{"formula": "Ba₈V₇O₂₂", "sg": "No. 12", "xc": "r2SCAN+U", "heat of formation [eV atom⁻¹]": -2.96}
{"formula": "LiAgO", "sg": "No. 139", "xc": "r²SCAN", "heat of formation [eV atom⁻¹]": -1.12}
{"formula": "LaPd2Al2", "sg": "P4/nmm", "xc": "r²SCAN", "heat of formation [eV atom⁻¹]": -0.89}
{"formula": "angelellite (Fe₄O₃(AsO₄)₂)", "xc": "r2SCAN+U", "heat of formation [eV atom⁻¹]": -1.59}
{"formula": "BaThSb2", "sg": "R-3m", "xc": "r²SCAN", "heat of formation [eV atom⁻¹]": -1.28}
{"formula": "Hf₃VMn₈", "sg": "No. 156", "xc": "r²SCAN", "heat of formation [eV atom⁻¹]": -0.14}
{"formula": "LaRhGe₂", "sg": "No. 63", "xc": "r²SCAN", "heat of formation [eV atom⁻¹]": -0.93}
{"formula": "HgIn₂Te", "sg": "No. 166", "xc": "r2SCAN+rVV10", "heat of formation [eV atom⁻¹]": -0.22}
{"formula": "Mn₂Pd₇Sn₃", "sg": "No. 139", "xc": "r²SCAN", "heat of formation [eV atom⁻¹]": -0.51}
{"formula": "Mg₁₄ZnMnO₁₆", "sg": "No. 123", "xc": "r2SCAN+U", "heat of formation [eV atom⁻¹]": -2.88}
{"formula": "Mn₂CoB₂", "sg": "No. 65", "xc": "r²SCAN", "heat of formation [eV atom⁻¹]": -0.37}
{"formula": "RbNbO₃", "sg": "No. 160", "case": "treated as non-magnetic", "xc": "r²SCAN", "heat of formation [eV atom⁻¹]": -2.71}